DFT results

[r²SCAN] hexagonal YSc5Ga3 (space group P63/mcm): mean Bader basin volume (Y) = 18.0 Å³, mean Bader basin volume (Sc) = 14.0 Å³, mean Bader basin volume (Ga) = 34.4 Å³